Hg$_7$Se$_2$Te$_5$ in R3m, no. 160 was studied in HSE, where its formation energy equals -0.28 eV/atom.

AlGa$_3$BP$_5$ in R3m, no. 160 (ε_[11-20] = -1.5%, uniaxial) was studied in r2SCAN+SOC, where its computed band gap equals 0.93 eV.

Within HSE, ScAgAlSn intermetallic in Pmmm, no. 47 is found to have a volume of 19.5 Å³/atom.

Within MS0, MgCu2SiTe3Se in Cm is found to have a hole mass (harmonic mean over directions) of 0.308 m_e.

Within PET-MAD-S 1.6 (machine-learned potential), the vanadium phosphide V$_3$P in Pm-3n, no. 223 (remark: without LO-TO splitting) is found to have a highest zone-center phonon of 330 cm-1.

ZrAuCl6 in P-1 (-1% biaxial strain in the (010) plane) was studied in r2SCAN+D3(BJ)-ATM, where its volume equals 25.0 Å³/atom.

Ga$_2$In$_5$P$_5$As$_2$ in R3m, no. 160 was studied in PET-MAD-S 1.6 (machine-learned potential) (remark: without LO-TO splitting), where its highest zone-center phonon equals 361 cm-1.

Hg$_2$MgSTe$_2$ in P3m1, no. 156 was studied in r²SCAN, where its lattice constant a equals 4.444 Å, its lattice constant c equals 10.93 Å, its density equals 6.332 g/cm³ and its mean distance to the nearest neighbour equals 2.695 Å.

Within HSE, the rubidium vanadium fluoride Rb$_2$VF$_4$ in I4/mmm, no. 139 (+1% (001) biaxial strain) is found to have a computed band gap of 3.23 eV.

Within SevenNet-l3i5 (machine-learned potential), PrTeF in P4/nmm, no. 129 is found to have an elastic constant C44 of 36.40 GPa, a Poisson's ratio (Hill average) of 0.315, a longitudinal speed of sound in a polycrystal of 4.102 km/s, a transverse speed of sound in a polycrystal of 2.131 km/s and an elastic Debye temperature of 249.3 K.

B$_3$PAsSb in Imm2, no. 44 was studied in GGA-PBEsol, where its electron effective mass equals 0.33 m_e.

Zr3Bi2 in R-3m was studied in HSE, where its formation energy equals -0.34 eV/atom.

Ta$_3$ZrGe$_4$Te$_4$ in I4mm, no. 107 was studied in GGA-PBEsol, where its density of states within about 0.4 eV of the Fermi level equals 0.424 states/eV per atom.

Within r2SCAN+D3(BJ)-ATM, the potassium thallium fluoride K$_3$TlF$_4$ in Pm-3m, no. 221 is found to have a hole mass (harmonic mean over directions) of 0.567 m_e and a highest zone-centre vibration of the computed cell of 188.8 cm⁻¹.

the magnesium cadmium sulfide MgCd$_3$S$_4$ in P-43m, no. 215 (-2.4% (001) biaxial strain) was studied in HSE, where its density equals 4.175 g/cm³, its mean distance to the nearest neighbour equals 2.480 Å, its shortest distance from Mg to its first shell of neighbours equals 2.447 Å, its longest distance from Mg to its first shell of neighbours equals 2.447 Å and its strain normal to the (001) plane equals 3.291 %.

the strontium palladium fluoride SrPdF$_6$ in R-3, no. 148 was studied in r²SCAN (remark: without LO-TO splitting), where its highest zone-center phonon equals 590 cm-1.